Simulation summary

Calculations on R-3m PdCoO2(01-12) on P21/c Bi2O3(010) with r2SCAN+rVV10 with HSE06 band edges (remark: this method failed a lab check: a barrier's change between two metals on one substrate) yield an electron barrier of 1.31 eV and a hole barrier of 1.75 eV.